KH2PO3Te in Cm, +1.2% uniaxial strain along [010] by r²SCAN => maximum distance from H to its first-shell neighbors 1.017 Å, mean ε_trans -0.384 %
CdMgHF3 in Cmcm, at 9 GPa by GGA-PBEsol => maximum distance from H to its first-shell neighbors 1.722 Å, volume change -9.623 %